DFT results

crystal, symmetry, system, theory, remark, result
amorphous In-Ga-Zn-O (In:Ga:Zn = 1:4:1), -, "Ga atom (bonded to 5 O; 3.01 Å from the defect) at an O vacancy holding two H (charge 0; as two H on metals; the missing O was bonded to 3 Ga and 1 Zn; nearest metals Ga at 1.7 Å, Ga at 2.0 Å, Ga at 2.4 Å, Zn at 2.7 Å and Ga at 3.5 Å)", r2SCAN, not checked against measurements; a learned potential made the glass; with the core hole its sign may differ, initial-state Ga 1s core-level binding energy shift relative to the Ga average in the defect-free film -0.47 eV; initial-state Ga 1s core-level binding energy shift relative to the same atom in the defect-free structure -0.01 eV
h-BN, P63/mmc, interstitial P, r2SCAN+rVV10, -, QTAIM charge of the P atom with the defect in the -3 charge state -1.03 e
non-crystalline WO3, -, "reaction W-O + H2S → W-SH + H-O of one molecule with one W-O bond, at one 1.7 Å bond picked for a low transition state, with the attacked W bonded to 4 O, and the leaving O to 1 W", r2SCAN on r2SCAN+rVV10 geometries, "barely checked against measurements; a learned potential made the glass; other bonds change too; its cells are open ones, with large voids; probably about 0.2 eV too low, to judge by coupled cluster on molecules; the search is unsure in glasses with a metal; includes the molecule's move from another atom, where it may react more easily; the attacked bond doesn't fully break", reaction barrier measured from the molecule's most stable state beside the bond 0.54 eV
gas-phase protolysis MoCp2Cl2 + HCl → MoCpCl3 + CpH, -, -, ωB97X-D3(BJ), -, r_Mo–Cl (new bond in product 1) 2.31 angstrom; Mayer bond order of the new Mo-Cl bond in the first product 1.04; net atomic charge of Mo in the first product by Hirshfeld partitioning 0.55 e; r(H–C) for the bond formed in the second product 1.11 angstrom; H–C Mayer bond order in the second product (new bond) 0.92